The reaction [C5H8N]* + Hf(NMe2)4 → NMe2* + [C5H8N]Hf(NMe2)3* (Hf(NMe2)4 = tetrakis(dimethylamido)hafnium) at a full inhibitor layer of pentanenitrile (bound by BuCN → C5H8N* + ½ H2; 2.5 per nm²) on clean (0001) facet of Ru (1.57 nm² cell) was studied in r²SCAN+rVV10 (remark: not checked against measurements; a structure isn't fully relaxed; from a constrained structure, not a true saddle), where its transition-state energy referenced to the reactants at infinite separation equals 1.17 eV and its activation energy Ea referenced to the adsorbed state equals 2.04 eV.